We ran LDA on AsGa3P2 in Imm2 and found that its average electron effective mass is 0.07 mₑ. When GeLuNbO8Si in I-4m2 is calculated with PBEsol, the average electron effective mass is 2.26 mₑ. When the yttrium scandium aluminum nitride YSc2AlN4 in Cm (biaxial ε∥ = +0.75%, (100) plane) is calculated with LDA (remark: doubtful: the gap is so narrow that the bands may be inverted), the average electron effective mass is 0.26 mₑ. When In2TeS in Fmmm is calculated with r²SCAN (remark: doubtful: the gap is so narrow that the bands may be inverted), the average electron effective mass is 0.55 mₑ. When Ga5AlAs6 in Cm is calculated with PBE, the average electron effective mass is 0.03 mₑ. When a 2D slab of aluminum monoselenide (AlSe) (uniaxial ε = +0.75% along the shortest lattice translation) is calculated with PBEsol+D3(BJ), the average electron effective mass is 0.32 mₑ. We ran PBE on Sr3Hf2O7 in I4/mmm (on the lattice of Sr3Ti2O7) and found that its average electron effective mass is 0.46 mₑ. We ran r2SCAN+rVV10 on B3InN4 in C2/m and found that its average electron effective mass is 0.77 mₑ.